4H-SiC, Gd$_\text{C}$ center, site 2a, first coordination shell 4 × Si, average site–Si distance 1.89 Å | HSE06 (remark: the host's gap may be too narrow; not checked against measurements; 4f levels left out) | transition level (+1/-1) above E$_v$ 2.55 eV | transition level (+1/-1) below E$_c$ 0.59 eV
OH/NH-covered β-Si$_3$N$_4$(0001), with 6.0 OH nm⁻² and 6.0 NH nm⁻², (cyclopentadienyl)trimethoxohafnium adsorbed, 1.50 nm² supercell | HSE06-D3(BJ)//r²SCAN+rVV10 (remark: not checked against measurements; the slab has a lower form) | molecular adsorption energy, E(surface + molecule) − E(surface) − E(molecule) -1.21 eV
gaseous AlMe2(OPh), name: dimethyl(phenoxo)aluminium | binary-encounter-Bethe (BEB) theory on Hartree-Fock orbitals with an ωB97M-V threshold (remark: not checked against measurements) | electron-impact TICS at 10 eV 0.526 Å² | electron-impact TICS at 12 eV 1.41 Å² | electron-impact TICS at 15 eV 3.32 Å² | electron-impact TICS at 20 eV 8.07 Å² | electron-impact TICS at 30 eV 15.1 Å² | electron-impact TICS at 50 eV 21.0 Å²
gas-phase electron-impact dissociative ionization SbFCl + e⁻ → Cl⁺ + SbF + 2e⁻ | r²SCAN-D4//ωB97X-D3(BJ) (remark: not checked against measurements) | thermodynamic energy threshold E$_{thr}$ at 0 K 16.42 eV